DFT-PBEsol run on Ti-Ni-Zn compound TiNi3Zn2 (P4/mmm, No. 123), (1 1 0) face, 3.8 Å thick film finished: N(E) within ~0.2 eV of EF = 0.787 states/eV per atom
hybrid DFT (HSE06) run on BaSrCaAg3O6 (Cm, No. 8) finished: bulk modulus = 90 GPa
DFT (r2SCAN) run on Ti3Co2Cu (P4/mmm), (110) surface, 6.3 Å film (remark: doubtful) finished: N(E) within ~0.2 eV of EF = 0.645 states/eV per atom, spin polarization near the Fermi level = -0.44 %, maximum atom-resolved spin moment = 1.265 μB
HSEsol run on AlSCl, neutral antisite chlorine on the sulfur sublattice (Cl_S) in a sheet, supercell size: 36 atoms finished: calculated width of the largest electronic gap close to EF = 3.976 eV, maximum atom-resolved spin moment = 0.032 μB
DFT (r2SCAN) run on Y3Au2Ge4 (yttrium gold germanide) (C2/m, No. 12) finished: separation of the closest pair of atoms = 2.451 Å
DFT-PBEsol run on In2Al2PSb3 (P-4m2, No. 115), neutral antisite aluminum on the phosphorus sublattice (Al_P), 32-atom simulation cell, with respect to the elemental phases finished: E_f = 1.9 eV
PET-OMAD-S (machine-learned potential) run on Ti3Ge (titanium germanide) (Pm-3n, No. 223), neutral vacant titanium site (Va_Ti), 32-site supercell, μ_Ge at the Ge-rich limit finished: E_f = 0.9 eV
MACE-MPA-0 (machine-learned potential) run on SnGe6 (tin germanide) (R-3m, No. 166), neutral vacant germanium site (Va_Ge) (site 1 of 6), 42-site supercell, μ_Ge at the Ge-rich limit finished: E_f = 0.6 eV
DFT (r2SCAN) run on Ir-Co compound IrCo5 (P-62m, No. 189), (10-10) face, 3.8 Å thick film finished: workfunction = 4.5 eV
DFT-PBEsol run on Na2NiSnO4 (sodium nickel tin oxide) (P2/m, No. 10) finished: calculated width of the largest electronic gap close to EF = 0.786 eV, calculated gap between the highest occupied and lowest unoccupied levels = 0.786 eV
DFT (r2SCAN) run on Sr-Pt-Al compound SrPtAl2 (R-3m, No. 166), (11-20) face, 6.5 Å thick film finished: workfunction = 3.7 eV
DFT (r2SCAN) run on Hf2PtGa2 (C2/m), (001) surface, 8.6 Å film finished: nearest-neighbor distance averaged over all atoms = 2.624 Å, slab thickness between the outermost nuclei = 7.097 Å, separation of the closest pair of atoms = 2.541 Å
hybrid DFT (HSE06) run on Fr4HfTe4 (francium hafnium telluride) (I-42m, No. 121) finished: average electron effective mass = 0.39 m_0
DFT (r2SCAN) run on Fe-Pd-Au compound Fe2Pd8Au (C2/m, No. 12), (1 1 0) face, 11.2 Å thick film finished: calculated E_gap = 0.0 eV
r2SCAN+rVV10 run on Mn2GeI6 (P-31m), sheet, 1 layer (remark: not the ground state) finished: nearest-neighbor distance averaged over all atoms = 2.915 Å, height difference Δz between the highest and lowest atoms = 3.357 Å, a-axis lattice constant = 7.213 Å
hybrid DFT (HSE06) run on IrCo3Ni2 (P3m1), (11-20) surface, 5.1 Å film (remark: doubtful: it includes the strain energy of another functional's geometry) finished: surface formation energy = 2.0 J/m²
HISS+SOC run on La-Au-In compound LaAuIn, (001) thin film, thickness t ≈ 12 Å (ordered-cell indices) finished: workfunction = 3.1 eV
DFT-PBEsol run on Hf4NbN4 (hafnium niobium nitride) (I4/m, No. 87), (0 0 1) face, 9.1 Å thick film finished: surface formation energy = 1.8 J/m²
hybrid DFT (HSE06) run on Ti2WB2 (titanium tungsten boride) (P4/mbm, No. 127) (remark: doubtful: it includes the strain energy of another functional's geometry) finished: ΔEf = -0.7 eV/atom
MS0 run on Ir-Ni compound Ir3Ni5 (Cmmm, No. 65) finished: N(E) within ~0.4 eV of EF = 1.263 states/eV per atom
hybrid DFT (HSE06) run on RbLi2SbBr6 (10-10) (R-3, No. 148), 7.9 Å thick film finished: conduction band minimum below the vacuum level = 4.3 eV
PET-OMat-S (machine-learned potential) run on Nb-Co compound Nb8Co (I4/mmm, No. 139), (1 0 0) face, 9.6 Å thick film finished: surface formation energy = 2.4 J/m²
HISS run on CoAlCl6 (cobalt aluminum chloride), substitutional zinc impurity at the cobalt site (Zn_Co) in a sheet, 1 in every 4 substituted (remark: doubtful: the result may owe much to the strain of another method's geometry) finished: calculated width of the largest electronic gap close to EF = 3.196 eV, calculated gap between the highest occupied and lowest unoccupied levels = 0.205 eV
BEEF-vdW run on CaCu2P2 (P4/nmm) finished: N(E) within ~0.2 eV of EF = 0.321 states/eV per atom
DFT-PBEsol run on Ni-Ag-In compound Ni2AgIn2, (11-20) thin film, approx. thickness 9 Å, Pd instead of the outermost Ag finished: nearest-neighbor distance averaged over all atoms = 2.548 Å, height difference Δz between the highest and lowest atoms = 6.852 Å, first-neighbor distance from a substitutional site to the film's host atoms = 2.540 Å
DFT (r2SCAN) run on CaPb2SnTe3S (Pm, No. 6) finished: average distance between Te and its 6 nearest neighbours = 3.225 Å, average distance between S and its 6 nearest neighbours = 3.093 Å
MS0 run on ZrSiO4 (I41/amd), S substituting for O, 1 in 32 finished: calculated width of the largest electronic gap close to EF = 4.338 eV, calculated gap between the highest occupied and lowest unoccupied levels = 4.338 eV [experiment: undoped ZrSiO4 (body-centred tetragonal, I41/amd): band gap 6.5 eV (approximate experimental value)]
hybrid DFT (HSE06) run on Nb-Pt-Al compound NbPt12Al3 (P4/mmm, No. 123), substitutional silicon impurity at the aluminum site (Si_Al) (site 2 of 2), 1 in every 6 substituted finished: N(E) within ~0.4 eV of EF = 0.330 states/eV per atom
hybrid DFT (HSE06) run on Sr3CaFe4O12 (strontium calcium iron oxide) (P4/mmm, No. 123), substitutional zinc impurity at the iron site (Zn_Fe), 1 in every 8 substituted (remark: doubtful: it includes the strain energy of another functional's geometry) finished: substitution energy = 2.3 eV
DFT (r2SCAN) run on Ti3InS6 (titanium indium sulfide) (R-3, No. 148), substitutional aluminum impurity at the indium site (Al_In), 1 in every 4 substituted finished: N(E) within ~0.4 eV of EF = 0.593 states/eV per atom
r2SCAN+rVV10 run on Mo2V2S5Te3 (P3m1, No. 156), substitutional bismuth impurity at the tellurium site (Bi_Te) (site 1 of 3), 1 in every 9 substituted finished: a-axis lattice constant = 3.303 Å, c lattice constant = 26.03 Å, mean distance between the dopant and its 3 nearest neighbours = 2.900 Å, change in average atomic volume = -0.209 %
MS0 run on Nb-Ir-Al compound Nb2IrAl3 (P63/mmc, No. 194) finished: N(E) within ~0.4 eV of EF = 0.515 states/eV per atom